## (001) HfZr₄N₅ surface (space group I4/m, no. 87), thickness t = 6.8 Å
vdW-DF-C09 results
remark: doubtful: it includes the strain energy of another functional's geometry
surface energy: 1.96 J/m²

## MoGeSi (space group I4mm), (100) surface, 11.4 Å film
PW91 results
remark: doubtful: it includes the strain energy of another functional's geometry
surface energy: 2.20 J/m²

## (100) β-Sn-type InSb surface, thickness t = 8.7 Å
PBEsol results
surface energy: 0.43 J/m²

## (010) TiCrO₄ surface (space group Cmmm, no. 65), thickness t = 6.5 Å
SevenNet-0 (machine-learned potential) results
surface energy: 0.27 J/m²

## (010) Hf₄NbC₃N₂ surface (space group Imm2, no. 44), thickness t = 6.8 Å
PBEsol results
surface energy: 1.82 J/m²

## (101̄0) TiNbC₂ surface (space group R3̄m, no. 166), thickness t = 4.5 Å
r²SCAN+rVV10 results
remark: doubtful: it includes the strain energy of another functional's geometry
surface energy: 4.39 J/m²

## (110) CoCuAl surface (space group F4̄3m, no. 216), thickness t = 7.8 Å
PBE results
surface energy: 0.92 J/m²

## HfSnO4 (space group P21/c), (010) surface, 7.2 Å film
SevenNet-l3i5 (machine-learned potential) results
surface energy: 1.21 J/m²

## (101̄0) delta′-NbN surface (space group P6₃/mmc, no. 194), thickness t = 12.9 Å
r²SCAN+rVV10 results
surface energy: 2.84 J/m²

## (110) CuInTe₂ surface (space group I4̄2d, no. 122), thickness t = 6.6 Å
PBEsol results
surface energy: 0.36 J/m²

## Nb2WCrN2 (space group P4mm), (110) surface, 8.7 Å film
PET-OMat-S (machine-learned potential) results
surface energy: 1.81 J/m²

## (010) TaWMo surface (space group Fmm2, no. 42), thickness t = 11.5 Å
LDA results
remark: doubtful: it includes the strain energy of another functional's geometry
surface energy: 3.42 J/m²

## (010) Na₆ZnSn₂ surface (space group C2/m, no. 12), thickness t = 11.0 Å
PET-OMat-S (machine-learned potential) results
surface energy: 0.32 J/m²

## (010) W₆C₅ surface (space group C2/m, no. 12), thickness t = 13.7 Å
PET-MAD-S 1.6 (machine-learned potential) results
surface energy: 2.90 J/m²

## (112̄0) NaNCO surface (space group R3m, no. 160), thickness t = 3.5 Å
LAK results
remark: doubtful: it includes the strain energy of another functional's geometry
surface energy: 0.30 J/m²

## (112̄0) AuAg₃ surface (space group R3̄m, no. 166), thickness t = 7.2 Å
MACE-MPA-0 (machine-learned potential) results
surface energy: 0.85 J/m²

## ZrTi2N2O (space group I4mm), (110) surface, 10.9 Å film
PET-OMAD-S (machine-learned potential) results
surface energy: 1.03 J/m²

## (0001) TaGe₂ surface (space group P6₂22, no. 180), thickness t = 4.5 Å
r2SCAN results
remark: doubtful: it includes the strain energy of another functional's geometry
surface energy: 1.71 J/m²

## (001) SnGeO₄ surface (space group P2₁/c, no. 14), thickness t = 4.9 Å
SevenNet-0 (machine-learned potential) results
surface energy: 0.99 J/m²

## (100) TaNb₃N₄ surface (space group Imm2, no. 44), thickness t = 4.4 Å
r2SCAN results
remark: doubtful: it includes the strain energy of another functional's geometry
surface energy: 2.78 J/m²

## (112̄0) MgInAlO₄ surface (space group R3m, no. 160), thickness t = 8.2 Å
MACE-MPA-0 (machine-learned potential) results
surface energy: 1.09 J/m²

## (001) rutile VO₂ surface (space group P4₂/mnm, no. 136), thickness t = 4.2 Å
LDA results
surface energy: 1.95 J/m²

## corundum (Al₂O₃), (0001) surface plane, thickness t = 8.7 Å
r2SCAN results
remark: doubtful: it includes the strain energy of another functional's geometry
surface energy: 1.80 J/m²
measured: Al2O3 (R-3c): mean surface energy 1 J/m² (from equilibrium with liquid nickel, sessile drop)

## CdHgS2 (space group Pmn21), (100) surface, 4.2 Å film
PET-MAD-S 1.6+D3(BJ) (machine-learned potential) results
surface energy: 0.39 J/m²